compound & case & method & remark & result \\
\hline
polar orthorhombic (Pca21) ZrO$_2$ with Ti on 12.5% of the cation sites & zero stress, single Zr$_{28}$Ti$_4$O$_{64}$ SQS, homogeneous polarization switching via Pbcm, O ions crossing the cation planes & LDA & the same calculation in r2SCAN+rVV10 missed its lab check; real films switch at far lower fields & intrinsic switching field from the maximum slope of the energy path, forward 12.8 MV/cm; intrinsic E$_c$ from the steepest slope of the path (backward) 12.7 MV/cm \\
Ti-substituted ZrO$_2$ (monoclinic, P21/c) with a Ti cation fraction of 3.12% & σ = 0, single SQS configuration, Zr$_{31}$TiO$_{64}$ & HSE06 & - & ε$_r$^S (static, mean) 20.0; smallest principal component of the clamped static dielectric tensor 16.6; intermediate principal component of the static permittivity tensor (clamped) 20.6; maximum principal static dielectric constant, strain-clamped 22.9 \\